Calculated properties

Compound & Space group & System & Method & Remark & Result \\
\hline
Pt$_3$C & P6$_3$22, #182 & - & r²SCAN & doubtful: two programs disagree under PBEsol & refractive index at 589 nm 2.985; extinction coefficient at 589 nm 2.716; refractive index at 193 nm 1.972 \\
Hf$_2$IrRhCo$_2$Ga$_2$ & P$\bar{4}$m2, #115 & - & PBEsol & doubtful: two programs disagree under PBEsol & refractive index at 589 nm 3.620; extinction coefficient at 193 nm 2.209 \\
Ca$_2$PbBiO$_6$ & R3, #146 & - & PBEsol & doubtful: two programs disagree under PBEsol & refractive index at 589 nm 2.500; extinction coefficient at 589 nm 0.755 \\
AlBiS & Pnma, #62 & - & r²SCAN & - & refractive index at 589 nm 2.960; extinction coefficient at 589 nm 0.921; refractive index at 193 nm 1.680; extinction coefficient at 193 nm 1.901 \\
Nb4W5Ta & P4/mmm & - & PBEsol & doubtful: two programs disagree under PBEsol & refractive index at 589 nm 3.034; extinction coefficient at 589 nm 3.312 \\
Ba$_2$Sc$_2$Sn$_2$O & I4/mmm, #139 & - & r²SCAN & doubtful & refractive index at 589 nm 3.146 \\
Cu$_3$Sn$_2$Sb & P4/mmm, #123 & - & PBEsol & doubtful & refractive index at 589 nm 1.868 \\
Sr$_2$FeZnO$_6$ & Fm$\bar{3}$m, #225 & - & r²SCAN & doubtful: two programs disagree under PBEsol & refractive index at 589 nm 3.258 \\
SrMgSn2Se4 & Cmmm & +3% biaxial strain in the (100) plane & r²SCAN-L & doubtful & refractive index at 589 nm 4.009; extinction coefficient at 589 nm 2.528 \\
Ti$_2$Ru$_6$C & Fm$\bar{3}$m, #225 & - & PBEsol & doubtful: two programs disagree under PBEsol & refractive index at 589 nm 5.379; extinction coefficient at 589 nm 4.031; extinction coefficient at 193 nm 2.365 \\
NdRh6Ge4 & P-6m2 & at 16 GPa & r²SCAN & doubtful & refractive index at 589 nm 3.502; extinction coefficient at 589 nm 3.051 \\
Cs2GeClBr3 & Immm & - & LDA & - & refractive index at 589 nm 2.289; refractive index at 193 nm 1.822; extinction coefficient at 193 nm 0.721 \\